Calculations on cubic TaNbMoCr (F-43m) with DFT (r2SCAN) yield an ε′(633 nm) of 3.6 and an ε2 at 633 nm of 23.
With DFT (r2SCAN), we obtain for tetragonal Cr2NiRu (I4/mmm) a principal EFG component Vzz at the Cr site of -0.26 ×10²¹ V/m², a ηQ(Cr) of 0.00, a magnitude of CQ(Cr) of 0.941 MHz, a highest NQR transition frequency for Cr of 0.471 MHz, a principal EFG component Vzz at the Ni site of 1.78 ×10²¹ V/m² and a ηQ(Ni) of 0.00.
With hybrid DFT (HSE06), we obtain for apatite-type Pb5V3O12F a calculated energy band gap of 4.05 eV.
Calculations on ScHfRu2 (P4/mmm) with DFT (r2SCAN) yield a 3d orbital population per Sc atom (occupied states) of 1.8, an occupied Sc 3d band centre relative to EF of -1.81 eV, a 5d orbital population per Hf atom (occupied states) of 2.9, an occupied Hf 5d band centre relative to EF of -2.43 eV, a 4d orbital population per Ru atom (occupied states) of 7.5 and an occupied Ru 4d band centre relative to EF of -1.96 eV.
Calculations on rhombohedral Zr3ON (R-3) with DFT (r2SCAN) yield a D(EF) of 0.50 per eV per atom.
With r²SCAN+rVV10, we obtain for orthorhombic AgAlTeSe (I2_12_12_1) a B0 of 53 GPa.
Calculations on orthorhombic NaRhUS3 (Cmcm) with hybrid DFT (HSE06) yield a calculated energy band gap of 0.00 eV.
Calculations on tetragonal Nb2AuAl (I4/mmm) with DFT (r2SCAN) yield a magnitude of CQ(Al) of 9.36 MHz and a highest NQR transition frequency for Al of 2.81 MHz.
With r²SCAN+rVV10, we obtain for orthorhombic KAlSb4 (Pnma) a centre of gravity of the occupied Sb 5p states with respect to the top of the valence band of -2.53 eV.
With DFT (r2SCAN), we obtain for cubic TiFeNiGa (F-43m) a 3d orbital population per Ti atom (occupied states) of 2.9, an occupied Ti 3d band centre relative to EF of -2.23 eV, a 3d orbital population per Fe atom (occupied states) of 6.9, an occupied Fe 3d band centre relative to EF of -1.72 eV, a 3d orbital population per Ni atom (occupied states) of 8.8 and an occupied Ni 3d band centre relative to EF of -2.50 eV.
With r²SCAN+rVV10, we obtain for monoclinic Cs2Na2P2Se6 (C2/m) a conduction-band effective mass along b of 0.33 m_0, an electron effective mass at 3° from the a axis of 0.46 m_0 and a conduction-band effective mass at 3° from the normal to the (001) plane of 2.2 m_0.
Calculations on triclinic C15H18N2O (P-1) with r²SCAN+rVV10 yield an electron density-of-states effective mass of 4.0 m_0, a NC (300 K) of 2e+20 cm⁻³, an energy offset of the second conduction band from the first of 0.06 eV, an effective mass of a hole (m*h) of 12 m_0, a hole density-of-states effective mass of 7.6 m_0 and a valence-band effective DOS at room temperature of 5.3e+20 cm⁻³.
Calculations on monoclinic Ba8Ru3N8 (C2/m) with DFT (r2SCAN) yield a D(EF) of 0.44 per eV per atom.
Calculations on orthorhombic La4Se3S (Cmmm) with r²SCAN+rVV10 yield an occupied S 3p band centre relative to EF of -4.76 eV.
With DFT (r2SCAN), we obtain for La3ScMg (C2/m) an elastic stiffness constant C46 of 2.8 GPa.
Calculations on tetragonal Y2In9Sn (P4/mmm) with DFT (r2SCAN) yield a hyperbolic window width of 0.00 eV and an average imaginary part of the interband relative permittivity (800–2500 nm) of 79.